We ran MACE-MPA-0 (machine-learned potential) on trigonal WZrRb2Cl6 (P-3m1, No. 164) (remark: doubtful: it relaxed to a cell whose proportions differ from the given one's by over 8%; without LO-TO splitting) and found that its highest optical phonon frequency at Γ is 259 1/cm.
We ran r²SCAN on monoclinic Ga6InYN8 (C2/m, No. 12) and found that its formation energy from the elements is -0.3 eV atom⁻¹.
When orthorhombic SnReS2Te2 (Imm2, No. 44) (+1% biaxial strain in the (100) plane) is calculated with GGA-PBEsol, the density of states N(E) averaged over approximately EF ± 0.4 eV is 0.394 states/eV per atom, the E(ε) − E(0) is 0.751 meV/atom and the ⟨σ∥⟩ (tension positive) is 0.480 GPa.
When monoclinic ordered Cd0.25Hg0.25Zn0.5S (Cm, No. 8) is calculated with GGA-PBEsol, the a-axis lattice constant is 13.28 angstrom, the unit cell dimension b is 3.950 angstrom, the lattice parameter c is 6.830 angstrom, the calculated density is 5.383 g/cm^3, the average nearest-neighbour interatomic distance is 2.373 angstrom and the β angle of the conventional unit cell is 99.91 deg.